Calculated properties

gaseous GaMe(OSiMe3), name: methyl(trimethylsiloxo)gallium / ωB97M-V//ωB97X-D3(BJ) / root-mean-square radius of the extra electron's orbital in the relaxed anion: 2.1 Å
gaseous AuCl(PH3), name: chloro(phosphine)gold / ωB97M-V//ωB97X-D3(BJ) (remark: the ion may have a lower form) / root-mean-square radius of the extra electron's orbital in the relaxed anion: 2.6 Å